Sn₂In₂Mg₅ in #12
functional: r2SCAN
unscreened plasma energy of the conduction electrons: 5.61 eV
smallest eigenvalue of the unscreened plasma frequency tensor: 4.77 eV
position of the lowest plasmon resonance: 12.02 eV
localized surface plasmon resonance quality factor −ε1/ε2 at 633 nm: 0.57
solar absorptance of an opaque sample: 26 %
visible light transmission (VLT) through a 10 nm film: 14 %

Ag2SbBr6 in Pnnm
functional: r2SCAN+rVV10
unscreened plasma energy of the conduction electrons: 1.09 eV
smallest eigenvalue of the unscreened plasma frequency tensor: 0.89 eV
position of the lowest plasmon resonance: 16.46 eV
solar absorptance of an opaque sample: 81 %
visible light transmission (VLT) through a 10 nm film: 82 %
width of the hyperbolic region: 0.02 eV

La₃CaSe₄ in #221
functional: r2SCAN+rVV10
unscreened plasma energy of the conduction electrons: 4.77 eV
position of the lowest plasmon resonance: 11.45 eV
solar absorptance of an opaque sample: 50 %
visible light transmission (VLT) through a 10 nm film: 75 %
average interband dielectric loss factor ε″ over the 800–2500 nm band: 3.2

Ni₅Mg₇Y in #44
functional: r2SCAN
unscreened plasma energy of the conduction electrons: 3.60 eV
smallest eigenvalue of the unscreened plasma frequency tensor: 2.80 eV
position of the lowest plasmon resonance: 12.10 eV
localized surface plasmon resonance quality factor −ε1/ε2 at 633 nm: 0.44
solar absorptance of an opaque sample: 35 %
visible light transmission (VLT) through a 10 nm film: 30 %

ZrTi4In in Cmmm
functional: r2SCAN
unscreened plasma energy of the conduction electrons: 2.41 eV
smallest eigenvalue of the unscreened plasma frequency tensor: 1.93 eV
position of the lowest plasmon resonance: 16.15 eV
localized surface plasmon resonance quality factor −ε1/ε2 at 633 nm: 0.07
solar absorptance of an opaque sample: 40 %
visible light transmission (VLT) through a 10 nm film: 20 %

La2Ni2GeSi in P-6m2
functional: r2SCAN
unscreened plasma energy of the conduction electrons: 4.12 eV
smallest eigenvalue of the unscreened plasma frequency tensor: 2.23 eV
position of the lowest plasmon resonance: 13.51 eV
localized surface plasmon resonance quality factor −ε1/ε2 at 633 nm: 0.07
solar absorptance of an opaque sample: 42 %
visible light transmission (VLT) through a 10 nm film: 38 %

ScPd5P in P4/mmm
functional: r2SCAN
unscreened plasma energy of the conduction electrons: 3.20 eV
smallest eigenvalue of the unscreened plasma frequency tensor: 3.05 eV
solar absorptance of an opaque sample: 43 %
visible light transmission (VLT) through a 10 nm film: 16 %
width of the hyperbolic region: 0.00 eV
average interband dielectric loss factor ε″ over the 800–2500 nm band: 23

Mg₂ScBa in #123
functional: r2SCAN
unscreened plasma energy of the conduction electrons: 3.44 eV
smallest eigenvalue of the unscreened plasma frequency tensor: 2.88 eV
position of the lowest plasmon resonance: 9.48 eV
localized surface plasmon resonance quality factor −ε1/ε2 at 633 nm: 0.36
solar absorptance of an opaque sample: 41 %
visible light transmission (VLT) through a 10 nm film: 36 %

Pd4Pt4Zn in I4/mmm
functional: r2SCAN
unscreened plasma energy of the conduction electrons: 5.64 eV
localized surface plasmon resonance quality factor −ε1/ε2 at 633 nm: 0.77
solar absorptance of an opaque sample: 26 %
visible light transmission (VLT) through a 10 nm film: 21 %
width of the hyperbolic region: 0.00 eV
average interband dielectric loss factor ε″ over the 800–2500 nm band: 55

Ga₃Ir₄TaY₂ in #115
functional: r2SCAN
unscreened plasma energy of the conduction electrons: 3.04 eV
smallest eigenvalue of the unscreened plasma frequency tensor: 2.43 eV
position of the lowest plasmon resonance: 15.51 eV
solar absorptance of an opaque sample: 47 %
visible light transmission (VLT) through a 10 nm film: 27 %
width of the hyperbolic region: 0.00 eV

CuNiMn₂Sb₂ in #160
functional: r2SCAN
unscreened plasma energy of the conduction electrons: 4.70 eV
position of the lowest plasmon resonance: 15.20 eV
solar absorptance of an opaque sample: 52 %
visible light transmission (VLT) through a 10 nm film: 30 %
width of the hyperbolic region: 0.00 eV
average interband dielectric loss factor ε″ over the 800–2500 nm band: 9.8

AuZr4N3 in P63/mmc
functional: r2SCAN
unscreened plasma energy of the conduction electrons: 3.69 eV
smallest eigenvalue of the unscreened plasma frequency tensor: 2.56 eV
position of the lowest plasmon resonance: 14.79 eV
localized surface plasmon resonance quality factor −ε1/ε2 at 633 nm: 0.49
solar absorptance of an opaque sample: 34 %
visible light transmission (VLT) through a 10 nm film: 29 %

YScCTe in P-6m2
functional: r2SCAN
unscreened plasma energy of the conduction electrons: 1.99 eV
smallest eigenvalue of the unscreened plasma frequency tensor: 1.01 eV
position of the lowest plasmon resonance: 0.63 eV
transparency bandwidth above the plasmon resonance: 0.00 eV
solar absorptance of an opaque sample: 63 %
visible light transmission (VLT) through a 10 nm film: 36 %

SnAl₂AgBa in #107
functional: r2SCAN
unscreened plasma energy of the conduction electrons: 3.96 eV
smallest eigenvalue of the unscreened plasma frequency tensor: 1.67 eV
position of the lowest plasmon resonance: 11.83 eV
solar absorptance of an opaque sample: 44 %
visible light transmission (VLT) through a 10 nm film: 18 %
width of the hyperbolic region: 0.03 eV

PdIr₂Rh in #166
functional: r2SCAN
unscreened plasma energy of the conduction electrons: 7.54 eV
smallest eigenvalue of the unscreened plasma frequency tensor: 6.85 eV
localized surface plasmon resonance quality factor −ε1/ε2 at 633 nm: 1.0
solar absorptance of an opaque sample: 18 %
visible light transmission (VLT) through a 10 nm film: 12 %
width of the hyperbolic region: 0.00 eV

Ti2ReZn in P4/mmm
functional: r2SCAN
unscreened plasma energy of the conduction electrons: 3.71 eV
smallest eigenvalue of the unscreened plasma frequency tensor: 3.63 eV
position of the lowest plasmon resonance: 15.68 eV
solar absorptance of an opaque sample: 47 %
visible light transmission (VLT) through a 10 nm film: 21 %
width of the hyperbolic region: 0.00 eV